Computed values

hcp Ru(10-10) roughened by 0.5 monolayer of its own atoms on random lattice sites and then with 7.6 O atoms per nm², deposited at random and annealed, mean of 2 samples, cut with its top layer 0.78 Å above the next, 92 Å² surface cell | DFT-r2SCAN | mean Ru-O bond length between added atoms and the substrate 2.03 Å
hcp Ru(0001) under a thin melt-quenched SiO2 layer deposited with about 4 extra O atoms per nm², film areal density 42×10¹⁴ cm⁻², averaged over 2 structural models, A = 101 Å² | DFT-r2SCAN (remark: a learned potential made the layer) | mean Ru-O bond length between added atoms and the substrate 2.13 Å